Calculated properties

- Li$_{2}$LuCl$_{5}$ (I4/m, tetragonal): SevenNet-l3i5 (machine-learned potential) bulk modulus B 20 GPa
- zinc blende gallium monophosphide: PBE+rVV10L bulk modulus B 80 GPa; vs experiment: bulk modulus = 89.3 GPa